Calculated properties

ZrTiC2 (space group R-3m) / r2SCAN meta-GGA / bulk modulus: 241 GPa